Computed values

Within r2SCAN, harmonic, Zr5H8 (I4/m, tetragonal) (element: H) is found to have a square root of the one-axis MSD of hydrogen atoms at 298 K calculated with the r²SCAN functional of 0.133 Å.